First-principles data

diamond-cubic Ge (Fd-3m), Cd on Ge's site; r²SCAN (remark: this charge state isn't settled); nearest-neighbour Cd–Ge distance, charge state 0: 2.49 Å; magnitude of the Cd displacement from its lattice site for defect charge 0: 0.02 Å
zinc-blende GeSi (F-43m), Cd on Si's site; DD-RSH-CAM; nearest-neighbour Cd–Ge distance, charge state -2: 2.49 Å; magnitude of the Cd displacement from its lattice site for defect charge -2: 0.01 Å